CuSeO4 [P-1] by r²SCAN+U+rVV10 → theoretical density 4.88 g cm⁻³, formation energy ΔEcp relative to the most competing phases 26 meV atom⁻¹
Sr15LaAcHf15O48 [P1] by r²SCAN0 → theoretical density 7.72 g cm⁻³, formation energy ΔEcp relative to the most competing phases 32 meV atom⁻¹
Ti₇In₂B₁₂ [P6̄m2, no. 187] by r²SCAN → theoretical density 5.32 g cm⁻³, formation energy ΔEcp relative to the most competing phases 20 meV atom⁻¹, cohesive energy per atom 6.30 eV/atom, total DOS at the Fermi energy 0.19 per eV per atom
CsTiTa₄Ru₄Rh₂Sb₆ [P3̄m1, no. 164] by optB86b-vdW → theoretical density 9.61 g cm⁻³, formation energy ΔEcp relative to the most competing phases 41 meV atom⁻¹, total DOS at the Fermi energy 0.16 per eV per atom
LuV6S8 [P2/m] by r²SCAN → theoretical density 4.70 g cm⁻³, formation energy ΔEcp relative to the most competing phases 38 meV atom⁻¹, cohesive energy per atom 5.18 eV/atom
V₂(PO₄)₃ [R3̄, no. 148] by r²SCAN+U → theoretical density 2.98 g cm⁻³, formation energy ΔEcp relative to the most competing phases 29 meV atom⁻¹
CsNaSi2 [I41/acd] by r²SCAN+rVV10 → theoretical density 2.44 g cm⁻³, formation energy ΔEcp relative to the most competing phases 56 meV atom⁻¹, cohesive energy per atom 2.96 eV/atom
Ba8GdZrTi5TaO24 [Cm] by r²SCAN → theoretical density 6.40 g cm⁻³, formation energy ΔEcp relative to the most competing phases 13 meV atom⁻¹, cohesive energy per atom 6.56 eV/atom